1. SnSe, doped with 10^17 cm⁻³ Na, grown at 490 °C with anion share 1: VASP (PBEsol) (remark: in holes, at the solubility limit) common logarithm of the doping limit per cubic centimetre 20.63